First-principles data

Q: What does r2SCAN meta-GGA give for the (110) surface of BaBiBO4 in C2/m (9.5 Å film)?
A: The electron affinity (EA) is 2.56 eV.

Task: estimate the r2SCAN meta-GGA result for Ca1 Se4 Y2 (110) in Imma, No. 74 (5.8 Å thick film).
Answer: electron affinity (EA) 3.09 eV

Task: estimate the r2SCAN meta-GGA result for Cd1 O3 Zn2 (100) in Cmc2_1, No. 36 (10.1 Å thick film).
Answer: electron affinity (EA) 5.26 eV

Task: estimate the WC result for alpha-PbO2-type magnesium difluoride (010) (11.1 Å thick film).
Answer: electron affinity (EA) 1.65 eV

Q: What does rev-vdW-DF2 give for ordered In0.75Ga0.25As (11-20) in P3m1, No. 156 (10.5 Å thick film)?
A: The electron affinity (EA) is 4.35 eV.

Task: estimate the DFT-LDA result for a 2D sheet of Ca2 Cd1 I6 in P-31m, No. 162 (4L) (remark: doubtful: the result may owe much to the strain of another method's geometry).
Answer: electron affinity (EA) 4.23 eV

Q: What does vdW-DF2 give for the (11-20) surface of CsMnInCl6 in P312 (13.1 Å film)?
A: The electron affinity (EA) is 4.74 eV.

Task: estimate the HSE06 hybrid DFT result for the (11-20) surface of HgZn3Se4 in P3m1 (4.1 Å film).
Answer: electron affinity (EA) 3.31 eV

Task: estimate the LAK result for the (100) surface of GaB4As5 in Imm2 (3.5 Å film).
Answer: electron affinity (EA) 3.95 eV

Task: estimate the r2SCAN meta-GGA result for the (010) surface of Sr2ZnPBi in P21/m (4.5 Å film).
Answer: electron affinity (EA) 2.67 eV

Task: estimate the HSEsol result for a sheet of HfSeTe in Cm (2 layers) (remark: doubtful: this k-mesh is coarse for a metal).
Answer: electron affinity (EA) 4.79 eV

Q: What does rSCAN give for rubidium trichlorostannate (100) in P2_1/m, No. 11 (10.9 Å thick film)?
A: The electron affinity (EA) is 2.52 eV.

Task: estimate the HSE12 result for a (010) film of MgTe (about 14 Å thick).
Answer: electron affinity (EA) 2.97 eV

Task: estimate the DFT-LDA result for ordered PbS0.75Se0.25 (010) in P2_1/m, No. 11 (6.3 Å thick film).
Answer: electron affinity (EA) 4.15 eV

Q: What does DFT-LDA give for Hf1 Se3 Tl2 (010) in P2_1/m, No. 11 (7.9 Å thick film)?
A: The electron affinity (EA) is 3.66 eV.

Task: estimate the DFT-LDA result for a 2D sheet of ordered SnS0.5Se1.5 in Cm, No. 8 (1L) (remark: doubtful).
Answer: electron affinity (EA) 5.48 eV

Task: estimate the DFT (PBEsol) result for a (010) thin film of Ba3 Bi4 In2 (approximately 7 Å thick, indexed in the ordered unit cell, with Al on the outermost In sites).
Answer: electron affinity (EA) 3.03 eV

Q: What does sX-LDA give for the (100) surface of Ca2SnS4 in Pbam (17.6 Å film)?
A: The electron affinity (EA) is 4.96 eV.

Task: estimate the HLE16 result for a (100) thin film of Ba1 Bi1 Cd1 F1 (approximately 9 Å thick, indexed in the ordered unit cell, with Sb on the outermost Bi sites).
Answer: electron affinity (EA) 2.51 eV

Q: What does HSEsol give for As2 Ba1 P1 (001) in C2/m, No. 12 (9.0 Å thick film)?
A: The electron affinity (EA) is 2.11 eV.

Task: estimate the r2SCAN meta-GGA result for the (100) surface of GaAlSb2 in Pmn21 (8.7 Å film).
Answer: electron affinity (EA) 3.83 eV

Q: What does r2SCAN+rVV10 give for zirconium orthogermanate (010) in P2_1/c, No. 14 (9.3 Å thick film)?
A: The electron affinity (EA) is 4.45 eV.

Q: What does DFT-LDA give for Ca1 Sb2 Zn2 (10-11) in P-3m1, No. 164 (10.2 Å thick film)?
A: The electron affinity (EA) is 3.88 eV.

Q: What does rev-vdW-DF2 give for Pb4 S1 Se4 Sn1 (11-20) in R3m, No. 160 (4.3 Å thick film)?
A: The electron affinity (EA) is 3.50 eV.